First-principles data

Crystal  Space group  System  Method  Result  experiment
Hf$_3$Nb$_3$Pd$_2$  Immm  -  PBEsol  polycrystalline transverse sound velocity 1.705 km s⁻¹; Debye temperature from elastic constants 219.0 K  -
AgInTe2  I-42d  -0.8% biaxial strain in the (100) plane  TASK  calculated electronic band gap 1.08 eV  unstrained AgInTe2 (I-42d): band gap 0.93 eV
MgCdHgZnS$_4$  Pm  -  HSE06  enthalpy of formation -0.89 eV atom⁻¹  -
Ba2HfSe4  I4/mmm  +0.5% biaxial strain in the (001) plane  HSE06  calculated E$_g$^dir 1.393 eV; total energy per atom referenced to zero strain 0.536 meV/atom; mean in-plane normal stress in the tension-positive convention 0.544 GPa  -